Simulation summary

Within rev-vdW-DF2, the reaction Rh(acac)(cod)* + O* → Rh(acac)* + cyclo[CH(O)CH2CH2CHCHCH2CH2CH]* on Rh(211) precovered with 7.9 O per nm² (1.78 nm² cell, acac: acetylacetonate, cod: 1,5-cyclooctadiene) (remark: the barrier may be too high, as the path starts above the reactants' lowest state; the surface itself rearranges; the layer rearranges into a higher form than its reference, and a lower one may exist; the barrier may be too low, as DFT didn't follow the whole path; a lower path may have been missed; DFT didn't follow the whole path) is found to have a Rh-C distance in the transition state (breaking bond) of 2.23 Å, a C-O distance in the transition state (forming bond) of 2.10 Å, a magnitude of the transition state's imaginary frequency (rigid slab) of 384 cm-1, a net Bader charge on the adsorbate in the transition state of -0.29 e and a zero-point correction to the forward barrier of -0.11 eV.